DFT results

In0.1875Al0.125Ga0.6875As/In0.625Al0.375As0.4375P0.5625 on In0.625Al0.375As(001) by HSE06+SOC => conduction band offset Ec(In0.625Al0.375As0.4375P0.5625) − Ec(In0.1875Al0.125Ga0.6875As) 0.386 eV, valence band offset Ev(In0.1875Al0.125Ga0.6875As) − Ev(In0.625Al0.375As0.4375P0.5625) 0.412 eV, theoretical band gap of In0.1875Al0.125Ga0.6875As 0.707 eV, theoretical band gap of In0.625Al0.375As0.4375P0.5625 1.51 eV